DFT results

Task: estimate the r²SCAN with half a core hole result for an O atom (neighbours Ga at 1.81 Å (which has 4 O), Zn at 2.01 Å (4 O), In at 2.13 Å (5 O); 2.88 Å from the defect) at an O vacancy (charge 0; the missing O was bonded to 1 In and 2 Ga; nearest metals Ga at 1.5 Å, Ga at 1.7 Å, In at 2.4 Å, In at 3.2 Å and Ga at 3.6 Å) in a-InGaZnO4 (cooling rate 3 K/ps) (1 eV broadening, energies calibrated against the measured ZnO peak) (remark: not checked against measurements; a learned potential made the glass).
Answer: peak absorption cross section at the oxygen K edge (1st peak out of 3) 1.09 Mb, cross section at the 2nd of 3 maxima in the O K-edge NEXAFS 0.85 Mb and peak absorption cross section σ_peak at the oxygen K edge (3rd peak out of 3) 0.44 Mb